{"formula": "Sc2NiGa", "sg": "P4/mmm, no. 123", "case": "neutral point defect V_Ni, supercell size: 32 atoms, reference: pure elements", "xc": "LDA", "remark": "doubtful: it includes the strain energy of another functional's geometry", "defect formation energy [eV]": 1.4}
{"formula": "CaCu3Sn4O12", "sg": "Im-3, no. 204", "case": "neutral point defect V_O, supercell size: 40 atoms, reference: pure elements", "xc": "HSE06", "remark": "doubtful: it includes the strain energy of another functional's geometry", "defect formation energy [eV]": 4.2}
{"formula": "VCuGa2", "sg": "P4/mmm, no. 123", "case": "neutral vanadium on the Cu site, supercell size: 32 atoms, reference: pure elements", "xc": "PET-OMat-S (machine-learned potential)", "defect formation energy [eV]": 0.6}
{"formula": "La4RhO7", "sg": "C2/m", "case": "neutral H interstitial, 36-atom cell, from the pure elements", "xc": "HSE06", "remark": "doubtful: it includes the strain energy of another functional's geometry", "defect formation energy [eV]": -1.2}
{"formula": "CoPbO6At", "sg": "P312, no. 149", "case": "neutral point defect V_O, supercell size: 27 atoms, reference: pure elements", "xc": "r²SCAN", "defect formation energy [eV]": 1.1}
{"formula": "Sr2LuNbO6 double perovskite", "case": "neutral point defect V_Sr, supercell size: 40 atoms, reference: pure elements", "xc": "HSE06", "remark": "doubtful: it includes the strain energy of another functional's geometry", "defect formation energy [eV]": 10.1}
{"formula": "YPt2Pd", "sg": "P4/mmm", "case": "neutral Pd interstitial, 32-atom cell, from the pure elements", "xc": "r2SCAN+SOC", "remark": "doubtful: it includes the strain energy of another functional's geometry", "defect formation energy [eV]": 1.8}
{"formula": "Sc2ZrPd3", "sg": "P4/mmm, no. 123", "case": "neutral point defect B_i, supercell size: 24 atoms, reference: pure elements", "xc": "r²SCAN", "defect formation energy [eV]": -0.6}
{"formula": "TlIn4I5", "sg": "Immm", "case": "neutral In interstitial, 30-atom cell, from the pure elements", "xc": "SOGGA", "remark": "doubtful: it includes the strain energy of another functional's geometry", "defect formation energy [eV]": 1.1}
{"formula": "Ti2WSi2", "sg": "P4/mbm, no. 127", "case": "neutral point defect V_Ti, supercell size: 30 atoms, reference: pure elements", "xc": "HSE06", "remark": "doubtful: it includes the strain energy of another functional's geometry", "defect formation energy [eV]": 3.9}
{"formula": "YSc2GaN4", "sg": "Pm, no. 6", "case": "neutral point defect Y_Ga, supercell size: 32 atoms, reference: pure elements", "xc": "LAK", "remark": "doubtful: it includes the strain energy of another functional's geometry", "defect formation energy [eV]": -2.2}
{"formula": "Ga6PAs5", "sg": "P31m, no. 157", "case": "neutral point defect V_As (site 1 of 2), supercell size: 36 atoms, reference: pure elements", "xc": "r²SCAN", "remark": "doubtful", "defect formation energy [eV]": 3.5}